DFT results

formula  theory  energy relative to the initial configuration [eV]
Si: the Si(001) surface with 2 F and 1 Si added, structure d3412a  Ours   (PBEsol)  1.09